Simulation summary

crystal & symmetry & theory & remark & mixing energy relative to CaMgGe and CaMgSi in the P4/nmm structure [meV atom⁻¹] \\
\hline
orthorhombic Ca2Mg2SiGe & #74 & MS0 & doubtful: it includes the strain energy of another functional's geometry & 0.671 \\
Ca4Mg4Si3Ge & I4mm & hybrid DFT (HSE06) & - & 0.118 \\